DFT results

formula; space group; case; functional; remark; result
Ga₆AlAsSb₆; Imm2; uniaxial [100] strain of -0.5%; GGA-PBEsol; -; V/N 27.6 A^3/atom
KHfF₅; Immm; -; GGA-PBEsol; doubtful: two programs disagree under PBEsol; heat of formation -3.59 eV/atom